{"formula": "Si", "sg": "Fd3̄m, #227", "case": "decohesion at a (111) layer of interstitial hydrogen atoms, 15.61 H atoms/nm² (2 per primitive in-plane cell), charge-neutral supercell, cleaved between atomic layers 2.36 Å apart", "xc": "HSE06 on r2SCAN geometries", "remark": "not checked against measurements; the guests by themselves already part the crystal", "change in the relaxed work of separation per H atom (its segregation energy from the crystal to the new surface, negative if it embrittles) [eV]": -1.28, "relative change in the relaxed work of separation (from the pure crystal's) [%]": -99.7, "relaxed work of separation (both faces together) [J/m²]": 0.008}
{"formula": "Mo", "sg": "Im-3m", "case": "cleavage through a sheet of interstitial H in the (100) plane, 20.14 H per nm² or 2 per primitive cell of the plane, neutral cell, cut between atomic planes 1.58 Å apart", "xc": "PBEsol on rescaled r2SCAN geometries", "remark": "may be of another magnetic state; may depend on the slab's thickness", "change in the relaxed work of separation per H atom (its segregation energy from the crystal to the new surface, negative if it embrittles) [eV]": -0.87, "relative change in the relaxed work of separation (from the pure crystal's) [%]": -40.1}
{"formula": "Al", "sg": "Fm3̄m, #225", "case": "decohesion at a (111) layer of interstitial hydrogen atoms, hydrogen sheet concentration 1.61/nm², equivalent to 1 in every 9 primitive planar cells, neutral supercell, split at an interlayer distance of 2.30 Å", "xc": "RPBE on rescaled r2SCAN geometries", "change in the relaxed work of separation per H atom (its segregation energy from the crystal to the new surface, negative if it embrittles) [eV]": -0.51, "relative change in the relaxed work of separation (from the pure crystal's) [%]": -8.5}